First-principles data

## monoclinic Nb<sub>5</sub>TiC<sub>6</sub> [C2/m], neutral v<sub>C</sub>
r²SCAN results
change of the net moment by a vacancy: 0.00 μB

## tetragonal GaPtNi<sub>2</sub> [P4/mmm], neutral v<sub>Ni</sub>
r²SCAN results
change of the net moment by a vacancy: -0.55 μB

## orthorhombic CdY<sub>3</sub>N [Imma], neutral v<sub>N</sub>
r²SCAN results
change of the net moment by a vacancy: 0.00 μB

## tetragonal AlAgSc<sub>2</sub> [P4/mmm], neutral v<sub>Sc</sub>
r²SCAN results
change of the net moment by a vacancy: 0.00 μB

## Ca5Al2Sb6 [Pbam], neutral Sb vacancy
r²SCAN+rVV10 results
change of the net moment by a vacancy: 1 μB

## orthorhombic MoV<sub>2</sub>O<sub>8</sub> [Cmm2], neutral Va<sub>O</sub>
r²SCAN+rVV10 results
change of the net moment by a vacancy: 0.00 μB

## tetragonal Ag<sub>11</sub>Sr [I4<sub>1</sub>/amd], neutral v<sub>Sr</sub>
r²SCAN results
change of the net moment by a vacancy: 0.00 μB

## 1T-ZrS2 [P-3m1], neutral S vacancy
r²SCAN+rVV10 results
change of the net moment by a vacancy: 0.00 μB

## SrCaN [R3m], neutral N vacancy
r²SCAN results
change of the net moment by a vacancy: 0.00 μB

## trigonal Ta<sub>4</sub>Ba<sub>5</sub>O<sub>15</sub> [P-3m1], neutral v<sub>Ta</sub>
r²SCAN results
change of the net moment by a vacancy: 1 μB

## CaMo2O4 [Fd-3m], neutral O vacancy
r²SCAN+U results
change of the net moment by a vacancy: 0.00 μB

## Sr2TaN3 [C2/c], neutral Ta vacancy
r²SCANh results
change of the net moment by a vacancy: 1 μB

## HfTi3N4 [R-3m], neutral N vacancy
r²SCAN results
change of the net moment by a vacancy: 0.00 μB

## monoclinic ZnCd<sub>2</sub>Hg<sub>2</sub>Te<sub>5</sub> [C2], neutral v<sub>Te</sub>
r²SCAN results
change of the net moment by a vacancy: 0.00 μB

## tetragonal In<sub>2</sub>TeSe<sub>2</sub> [I4<sub>1</sub>md], neutral v<sub>In</sub>
r²SCAN+rVV10 results
change of the net moment by a vacancy: 1 μB

## monoclinic Cd<sub>2</sub>TeO<sub>5</sub> [P2<sub>1</sub>/c], neutral v<sub>O</sub>
r²SCAN results
change of the net moment by a vacancy: 0.00 μB

## cubic AlCo<sub>4</sub>Fe<sub>3</sub> [Im-3m], neutral v<sub>Co</sub>
r²SCAN results
change of the net moment by a vacancy: -2.67 μB

## orthorhombic AuMgRbS<sub>2</sub> [Cmme], neutral v<sub>S</sub>
r²SCAN results
change of the net moment by a vacancy: 0.00 μB

## rhombohedral SnBi<sub>2</sub>S<sub>4</sub> [R-3m], neutral v<sub>S</sub>
HSE06+D3 results
change of the net moment by a vacancy: 0.00 μB

## triclinic Ba<sub>3</sub>Nb<sub>2</sub>O<sub>18</sub>P<sub>4</sub> [P-1], neutral v<sub>Ba</sub>
r²SCAN results
change of the net moment by a vacancy: 1.99 μB

## hexagonal Be<sub>3</sub>SrO<sub>4</sub> [P-62c], neutral v<sub>O</sub>
r²SCAN results
change of the net moment by a vacancy: 0.00 μB

## orthorhombic CoCs<sub>2</sub>SiO<sub>4</sub> [Cmc2<sub>1</sub>], neutral v<sub>O</sub>
r²SCAN+U results
change of the net moment by a vacancy: 0.00 μB

## anti-Ruddlesden–Popper Bi<sub>2</sub>Ca<sub>4</sub>O, neutral v<sub>Ca</sub>
r²SCAN+rVV10 results
change of the net moment by a vacancy: 0.00 μB

## orthorhombic Ga<sub>3</sub>Ca<sub>7</sub>N<sub>2</sub> [Cmmm], neutral v<sub>N</sub>
r²SCAN results
change of the net moment by a vacancy: 0.00 μB